Computed values

Crystal, Space group, Functional, Result
AlRhCrTi, "F4̄3m, #216", r²SCAN, interband part of Im ε(ω) at a photon energy of 0.5 eV 35; interband part of Im ε(ω) at a photon energy of 0.75 eV 19; interband part of Im ε(ω) at a photon energy of 1 eV 19; interband part of Im ε(ω) at a photon energy of 1.25 eV 23; interband part of Im ε(ω) at a photon energy of 1.5 eV 26; interband part of Im ε(ω) at a photon energy of 2 eV 29
MgNb5O8, P4/m, r²SCAN, nearest-neighbour bond length d(Nb–O) 2.02 Å; nearest-neighbour bond length d(Mg–O) 2.77 Å
ZnHf₄N₂, "Cmcm, #63", r²SCAN, zz component of the Zn electric-field-gradient tensor in its principal axis system 2.90 ×10²¹ V/m²; EFG asymmetry (Zn) 0.10; Zn quadrupolar coupling constant CQ (absolute value) 8.57 MHz; highest NQR transition frequency for Zn 2.56 MHz; zz component of the N electric-field-gradient tensor in its principal axis system -0.92 ×10²¹ V/m²; EFG asymmetry (N) 0.83
InKGe₂O₆, "C2/c, #15", r²SCAN, hole effective mass at 12° from [101̄] 4.6 m₀; hole effective mass along b 9.4 m₀; hole effective mass at 21° from [101] 12 m₀
C₁₂H₁₂CuN₂O₈, "P1̄, #2", r²SCAN+rVV10 shifted to the HSE06 gap, energy at which direct absorption first reaches 1 per micrometre 4.93 eV; calculated onset–gap separation (E_onset − E_gap) 0.87 eV; energy at which direct absorption first reaches 10 per micrometre 5.74 eV; direct contribution to the absorption coefficient at 589 nm 0.00 per μm; ideal PCE at 0.5 μm absorber thickness (direct transitions only) 0.0 %
RuOF, "P4₂/m, #84", r²SCAN, C16 -4.6 GPa
Pb₂Ni₃Se₂ shandite, -, r²SCAN, magnetization 0.028 T; spin polarization at EF -42 %
HgAg₂Rb₂Cl₆, "R3̄m, #166", HSE06, "calculated smallest direct band-gap energy Eg,dir 2.26 eV; calculated E_gap with SO coupling 2.19 eV; calculated Eg^dir (with SOC) 2.19 eV"
Sn₃NiY, "I4mm, #107", r²SCAN, mean Bader charge on yttrium atoms 1.63 e; mean Bader charge on nickel atoms -0.62 e; mean Bader charge on tin atoms -0.34 e
Ba₂OTe, "Cmcm, #63", r²SCAN+rVV10 shifted to the HSE06 gap, "n (E ∥ a, λ = 589 nm) 2.34; index of refraction for b-polarized light (589 nm) 2.30; refractive index nc at 589 nm 2.33"
CrMn₃Na₃Se₈, "R3̄m, #166", r²SCAN, mean Bader charge on sodium atoms 0.85 e; mean Bader charge on manganese atoms 1.22 e; mean Bader charge on chromium atoms 1.27 e; mean Bader charge on selenium atoms -0.93 e
BiHgSb, "I4mm, #107", r²SCAN+rVV10, density 9.72 g cm⁻³
Cs₂PuO₄H₂, "P1̄, #2", r²SCAN, electron effective mass mn* (density of states) 14 m₀; effective density of states at the conduction band edge at 300 K 1.3e+21 cm^-3; gap to the next-higher conduction band in the same spin channel 0.42 eV; energy distance to the bottom of the conduction band of opposite spin 1.26 eV; mh 8.6 m₀; mdh* 9.8 m₀
PrRhIn5, P4/mmm, r²SCAN, ε′(633 nm) 0.64; imaginary part of the dielectric function at 633 nm 26
CrSeO₃F, "P1̄, #2", r²SCAN+U shifted to the HSE06 gap, 589 nm refractive index along an indicatrix axis inclined at 23° to a 1.82; principal refractive index at 589 nm (axis inclined 32° to c) 2.05; 589 nm refractive index along an indicatrix axis inclined at 45° to b 2.08
SnMnBaSe₄, "Fdd2, #43", r²SCAN+rVV10, "rate of change of the band gap with pressure -16.7 meV/GPa; calculated volume deformation potential of the band gap aV 0.53 eV; calculated volume deformation potential of the minimum direct band gap 0.53 eV; volume dependence of the magnetic moment, ∂ln m/∂ln V 0.05; bulk modulus B 31.8 GPa"
IrCaBa₂, "Immm, #71", r²SCAN+rVV10, reflectance at 450 nm 43 %; reflectance at 550 nm 38 %; reflectance at 633 nm 43 %; reflectance at 650 nm 44 %
Zn₃Ag₂Hf, "P6/mmm, #191", r²SCAN, C11 205 GPa; C12 86.0 GPa; C13 69.6 GPa; C33 229 GPa; C44 49.7 GPa
Sc2Rh2Ga3, C2/m, r²SCAN, ΔEf -0.85 eV atom⁻¹
AlPd₇, "Fm3̄m, #225", r²SCAN, rigidity modulus 50.4 GPa; tensile modulus 139 GPa; Poisson's ratio ν 0.38; density 10.9 g cm⁻³; bulk modulus B 186 GPa; universal anisotropy index A^U 1.3
Pu₄AgO₁₂, "C2/m, #12", r²SCAN, on-site magnetic moment m_Ag -0.04 Bohr magnetons
Ba3CuNb2O9, C2/m, r²SCAN, E_above_hull 0.0 meV atom⁻¹; cohesive energy Ec 6.10 eV atom⁻¹; density 6.50 g cm⁻³
Al₅Ag₇Ba, "Imm2, #44", r²SCAN, ħω_p 3.99 eV; root mean square (RMS) electron velocity on the Fermi surface 6.34 ×10⁵ m/s; figure of merit ρ0λ 20.9 ×10⁻¹⁶ Ω m²; minimum plasma frequency 3.57 eV; highest plasma frequency ωp in any direction 4.31 eV; ρλ along the most favorable axis 18.1 ×10⁻¹⁶ Ω m²
BiCu₅Y₁₂, "Immm, #71", r²SCAN, zz component of the Bi electric-field-gradient tensor in its principal axis system 9.07 ×10²¹ V/m²; EFG asymmetry (Bi) 0.03; Bi quadrupolar coupling constant CQ (absolute value) 92.5 MHz; highest NQR transition frequency for Bi 15.4 MHz